Computed values

## rubidium silver palladium chloride (Rb2AgPdCl5) [P4/mmm]
an optimally tuned hybrid with spin-orbit coupling results
calculated band gap: 2.71 eV